{"formula": "HfSn2S6", "case": "2D sheet", "xc": "DFT (PBE)", "valence band maximum below the vacuum level [eV]": 6.68}
{"formula": "Ba2SnGeS4", "case": "2D sheet", "xc": "HSE06@PBE", "remark": "doubtful", "valence band maximum below the vacuum level [eV]": 2.87}